With r2SCAN-D4//ωB97X-D3(BJ), we obtain for the gas-phase dissociative electron attachment e⁻ + SiCl2(NMe2) → SiCl2 + NMe2⁻ (remark: not checked against measurements) a thermochemical threshold E_th(0 K) of 1.93 eV.
With ωB97M-V//ωB97X-D3(BJ), we obtain for the gas-phase dissociative electron attachment e⁻ + MgH(OEt) → MgH + OEt⁻ (remark: not checked against measurements) a thermochemical threshold E_th(0 K) of 2.59 eV.
With PBE0-D3(BJ)//ωB97X-D3(BJ), we obtain for the gas-phase ion-pair formation e⁻ + Si(nBu)Cl2 → Si(nBu)Cl⁺ + Cl⁻ + e⁻ (remark: not checked against measurements) a thermochemical threshold E_th(0 K) of 7.69 eV.
Calculations on gas-phase negative ion formation via e⁻ + SiBr2I2 → SiBr2I + I⁻ with CCSD(T)//ωB97X-D3(BJ) (remark: not checked against measurements) yield a thermochemical threshold E_th(0 K) of -0.08 eV.